DFT results

epsilon-Cu₃Sn [Pmmn], -3.6% biaxial strain in the (010) plane
functional: HISS
D(E) averaged from about 0.2 eV below to about 0.2 eV above E_F: 0.186 states/eV per atom
average in-plane normal stress (+ tensile, − compressive): -4.560 GPa